At the PET-MAD-S 1.6 (machine-learned potential) level, the Ir5Pt (110) surface (P4/mmm) (7.7 Å film) shows a surface energy of 2.81 J/m2.
At the r2SCAN meta-GGA level, the ordered HfSb0.5As0.25P0.25 (11-20) surface (P-3m1) (3.8 Å film) shows a surface energy of 1.04 J/m2.